DFT results

C4H4BaO6 in P212121 | r²SCAN with spin–orbit coupling | r2SCAN gap with the coupling: 5.13 eV
KCe2InBr8 in P2/m, no. 10 | r²SCAN+U | nearest neighbours (Ce–Br): 2.86 Å | nearest neighbours (In–Br): 3.21 Å | nearest neighbours (K–Br): 3.22 Å